Simulation summary

Formula	Case	Theory	Positive-ion energy change on relaxing from the neutral's geometry [eV]	ΔE for anion relaxation from the neutral equilibrium structure [eV]
gaseous Sn(SH)2	name: bis(sulfanyl)tin	ωB97M-V//ωB97X-D3(BJ)	-0.24	-0.29